indium orthoniobate (P-4m2), at 6 GPa
functional: PBEsol
reciprocal of the direction-averaged inverse hole effective mass: 1.501 m_e

cubic strontium tin oxide (Pm-3m), at 4 GPa
functional: r²SCAN
remark: doubtful
reciprocal of the direction-averaged inverse hole effective mass: 1.006 m_e

SnSiO4 (Cmmm), +3% shear strain between [010] and [100]
functional: PBE
reciprocal of the direction-averaged inverse hole effective mass: 1.559 m_e

CuBiSCl2 (Cmcm), +2% uniaxial strain along [100]
functional: r²SCAN
remark: doubtful
reciprocal of the direction-averaged inverse hole effective mass: 1.209 m_e

ORb2S3Y2 (Pm)
functional: PBE
remark: doubtful
reciprocal of the direction-averaged inverse hole effective mass: 0.679 m_e

HfO6Pb2Ti (P4mm), +0.8% biaxial strain in the (110) plane
functional: PBEsol
reciprocal of the direction-averaged inverse hole effective mass: 0.518 m_e
E_strained − E_unstrained: 0.998 meV per atom
avg. in-plane stress (+ = tension): 1.747 GPa

GeO8SiSn2 (Cmm2)
functional: PBEsol
reciprocal of the direction-averaged inverse hole effective mass: 1.472 m_e

InAl2N3 (Cm), +0.8% biaxial strain in the (100) plane
functional: PBE
remark: doubtful
reciprocal of the direction-averaged inverse hole effective mass: 1.143 m_e

Al2O6SbSc (R3)
functional: PBEsol
reciprocal of the direction-averaged inverse hole effective mass: 1.462 m_e

ordered Sn0.1Si0.4Ge0.5 (I-4), +0.8% uniaxial strain along [001]
functional: PBEsol
reciprocal of the direction-averaged inverse hole effective mass: 0.120 m_e
E_strained − E_unstrained: 0.423 meV per atom
axial stress under uniaxial loading (tensile positive): 0.784 GPa

ordered CdS0.75Se0.25 (P3m1)
functional: PBE+D3
reciprocal of the direction-averaged inverse hole effective mass: 0.311 m_e

hafnium(IV) silicate (F-43m)
functional: PBE
remark: doubtful
reciprocal of the direction-averaged inverse hole effective mass: 1.986 m_e

CdS (P3m1)
functional: LDA
reciprocal of the direction-averaged inverse hole effective mass: 0.231 m_e
experimental value: CdS (wurtzite, zincblende): hole mass 0.8 m_e (300 K)

layered lithium niobite, at 1.5 GPa
functional: LDA
reciprocal of the direction-averaged inverse hole effective mass: 0.605 m_e

ordered In0.25Al0.75As (P-43m), +1.5% uniaxial strain along [001]
functional: PBE
reciprocal of the direction-averaged inverse hole effective mass: 0.185 m_e
E_strained − E_unstrained: 1.113 meV per atom
axial stress under uniaxial loading (tensile positive): 0.990 GPa

F4MnNi (Cmmm), -2% biaxial strain in the (001) plane
functional: PBEsol
remark: doubtful
reciprocal of the direction-averaged inverse hole effective mass: 2.543 m_e

Br3Cl3LaY (P-6), +0.75% biaxial strain in the (0001) plane
functional: LDA
remark: doubtful
reciprocal of the direction-averaged inverse hole effective mass: 0.998 m_e

HfO8TiZr2 (C222), -1% uniaxial strain along [100]
functional: rev-vdW-DF2
remark: doubtful
reciprocal of the direction-averaged inverse hole effective mass: 2.855 m_e

ordered Mg0.2Zn0.8O (R3m), +1% biaxial strain in the (0001) plane
functional: PBEsol
reciprocal of the direction-averaged inverse hole effective mass: 0.568 m_e
E_strained − E_unstrained: 1.790 meV per atom
avg. in-plane stress (+ = tension): 2.450 GPa

Ag2NbO6Ta (R3)
functional: PBE
reciprocal of the direction-averaged inverse hole effective mass: 1.846 m_e

silicon(IV) oxide (P1), +2% biaxial strain in the (001) plane, other dimensions held
functional: PBEsol
remark: doubtful
reciprocal of the direction-averaged inverse hole effective mass: 4.445 m_e

Na2O4PbZn (C2221)
functional: PBEsol
reciprocal of the direction-averaged inverse hole effective mass: 0.954 m_e

antifluorite CoLi6O4
functional: PBE
reciprocal of the direction-averaged inverse hole effective mass: 4.358 m_e
maximum local spin moment: 2.443 Bohr magnetons

InAlAs2 (F-43m)
functional: PBE
reciprocal of the direction-averaged inverse hole effective mass: 0.145 m_e

Yb2SO (P4/mmm)
functional: PBEsol
remark: 4f levels left out
reciprocal of the direction-averaged inverse hole effective mass: 0.472 m_e

ordered GaP0.25As0.75 (Amm2)
functional: LDA
reciprocal of the direction-averaged inverse hole effective mass: 0.102 m_e

BiBr6CuK2 (Fm-3m), at 2 GPa
functional: PBE
reciprocal of the direction-averaged inverse hole effective mass: 0.362 m_e

2H-carborundum (P63mc), +1.6% biaxial strain in the (10-10) plane
functional: revTPSS
reciprocal of the direction-averaged inverse hole effective mass: 0.648 m_e
experimental value: SiC (6H, P63mc): hole mass 1 m_e (p-type, Hall measurements)

Li2NbSbO6 (R3)
functional: PBE
remark: doubtful
reciprocal of the direction-averaged inverse hole effective mass: 2.134 m_e

InN2Y (I41/amd)
functional: PBE
reciprocal of the direction-averaged inverse hole effective mass: 0.642 m_e
VRH shear modulus G: 90.18 GPa
Hill Young's modulus EH: 226.4 GPa
elastic stiffness coefficient c11: 240.6 GPa
elastic stiffness coefficient c12: 83.74 GPa

AgInO6Zr2 (I-42m)
functional: revTPSS
reciprocal of the direction-averaged inverse hole effective mass: 2.268 m_e

alpha-stannous selenide, +2.25% uniaxial strain along [010]
functional: LDA
remark: doubtful
reciprocal of the direction-averaged inverse hole effective mass: 0.201 m_e
experimental value: unstrained SnSe (orthorhombic, distorted NaCl, Pnma): hole mass 0.15 m_e